First-principles data

| formula | symmetry | system | theory | remark | surface energy [J/m2] |
|---|---|---|---|---|---|
| hafnium vanadium oxide (HfVO<sub>4</sub>) | C2/m, monoclinic | (1 0 0) surface plane, film 18.1 angstroms in thickness | vdW-DF-cx | doubtful: it includes the strain energy of another functional's geometry | 1.17 |
| HfNb2Si2 | P4/mbm | (101) surface, 10.8 Å film | HSE | doubtful: it includes the strain energy of another functional's geometry | 2.85 |